formula	space group	system	functional	near-Fermi-level density of states (DOS, window half-width ≈ 0.4 eV) [states/eV per atom]
RuNbTa$_{2}$	Fm$\bar{3}$m	neutral vacant Ru site, 32-atom supercell	DFT (PBEsol)	0.768